Computed values

Within DFT (PBEsol), Sb on Ga's site in zinc-blende GaAs in F-43m (charge +1, 1 unpaired electron) (remark: from a small supercell, whose images affect the defect strongly) is found to have a d_Sb–As (4 nearest As) of 2.67 angstrom and a spring constant along the Sb–As axis for each of the 4 nearest As atoms of 5.3 eV/Å².